Calculated properties

P15H in P-1 | r2SCAN+rVV10 | number of 3p electrons per phosphorus atom in filled states 3.3 | P 3p-band center vs. VBM (occupied states) -3.83 eV | number of 1s electrons per hydrogen atom in filled states 0.9 | H 1s-band center vs. VBM (occupied states) -6.05 eV
HfZrPt6 in P63/mmc, No. 194 | DFT-r2SCAN | number of 5d electrons per hafnium atom in filled states 2.9 | occupied Hf 5d band centre relative to EF -3.88 eV | number of 4d electrons per zirconium atom in filled states 2.9 | occupied Zr 4d band centre relative to EF -4.10 eV | number of 5d electrons per platinum atom in filled states 9.0 | occupied Pt 5d band centre relative to EF -3.85 eV
KSb4F13 in I4/m | r2SCAN+rVV10 | number of 2p electrons per fluorine atom in filled states 5.6 | F 2p-band center vs. VBM (occupied states) -2.86 eV
Ta4W3 in R-3m, No. 166 | DFT-r2SCAN | number of 5d electrons per tantalum atom in filled states 4.0 | occupied Ta 5d band centre relative to EF -2.01 eV | number of 5d electrons per tungsten atom in filled states 4.9 | occupied W 5d band centre relative to EF -2.20 eV
RbAgTeCl6 in P312, No. 149 | r2SCAN+rVV10 | number of 5p electrons per tellurium atom in filled states 2.6 | number of 3p electrons per chlorine atom in filled states 5.5 | Cl 3p-band center vs. VBM (occupied states) -2.44 eV
LaMg5In7 in Imm2, No. 44 | DFT-r2SCAN | number of 5p electrons per indium atom in filled states 2.4 | occupied In 5p band centre relative to EF -2.94 eV
Hf2ZrIrN in Cmcm, No. 63 | DFT-r2SCAN | number of 2p electrons per nitrogen atom in filled states 4.1 | occupied N 2p band centre relative to EF -5.03 eV
LaNi4Ge2 in I4/mcm, No. 140 | DFT-r2SCAN | number of 4s electrons per germanium atom in filled states 1.4 | occupied Ge 4s band centre relative to EF -9.44 eV | number of 4p electrons per germanium atom in filled states 3.1 | occupied Ge 4p band centre relative to EF -3.83 eV
Ho5Re2O12 in C2/m | DFT-r2SCAN | number of 5d electrons per holmium atom in filled states 1.2 | Ho 5d-band center vs. VBM (occupied states) -4.60 eV | number of 5d electrons per rhenium atom in filled states 4.5 | Re 5d-band center vs. VBM (occupied states) -5.15 eV | number of 2p electrons per oxygen atom in filled states 4.9 | O 2p-band center vs. VBM (occupied states) -4.44 eV
ZrCuGeAs in P4/nmm | DFT-r2SCAN | number of 4d electrons per zirconium atom in filled states 3.2 | occupied Zr 4d band centre relative to EF -2.74 eV | number of 3d electrons per copper atom in filled states 9.7 | occupied Cu 3d band centre relative to EF -3.54 eV | number of 4s electrons per germanium atom in filled states 1.4 | occupied Ge 4s band centre relative to EF -9.23 eV
La3Ge6N11 in P4bm | DFT-r2SCAN | number of 5d electrons per lanthanum atom in filled states 1.3 | La 5d-band center vs. VBM (occupied states) -2.16 eV | number of 4f electrons per lanthanum atom in filled states 0.2 | La 4f-band center vs. VBM (occupied states) -1.41 eV | number of 4s electrons per germanium atom in filled states 0.8 | Ge 4s-band center vs. VBM (occupied states) -9.65 eV
Ta6O in C2/m, No. 12 | DFT-r2SCAN | number of 5d electrons per tantalum atom in filled states 3.9 | occupied Ta 5d band centre relative to EF -2.12 eV | number of 2p electrons per oxygen atom in filled states 4.8 | occupied O 2p band centre relative to EF -8.49 eV
LaCuAs in P63/mmc, No. 194 | DFT-r2SCAN | number of 5d electrons per lanthanum atom in filled states 2.3 | occupied La 5d band centre relative to EF -2.34 eV | number of 4f electrons per lanthanum atom in filled states 0.2 | occupied La 4f band centre relative to EF -2.33 eV | number of 3d electrons per copper atom in filled states 9.7 | occupied Cu 3d band centre relative to EF -3.56 eV
CuSb2F8 in C2/m, No. 12 | r2SCAN+U+rVV10 | number of 3d electrons per copper atom in filled states 9.1 | Cu 3d-band center vs. VBM (occupied states) -3.47 eV | number of 5s electrons per antimony atom in filled states 1.7 | Sb 5s-band center vs. VBM (occupied states) -5.22 eV | number of 5p electrons per antimony atom in filled states 1.1 | Sb 5p-band center vs. VBM (occupied states) -4.22 eV
CsSrPSe4 in P21/m | r2SCAN+rVV10 | number of 5p electrons per cesium atom in filled states 6.0 | Cs 5p-band center vs. VBM (occupied states) -7.85 eV | number of 3p electrons per phosphorus atom in filled states 3.0 | number of 4p electrons per selenium atom in filled states 4.8 | Se 4p-band center vs. VBM (occupied states) -1.78 eV
TlGeS2 in Pnma, No. 62 | r2SCAN+rVV10 | number of 6s electrons per thallium atom in filled states 1.9 | Tl 6s-band center vs. VBM (occupied states) -4.03 eV | number of 6p electrons per thallium atom in filled states 0.9 | number of 4s electrons per germanium atom in filled states 1.4 | Ge 4s-band center vs. VBM (occupied states) -8.42 eV | number of 4p electrons per germanium atom in filled states 2.1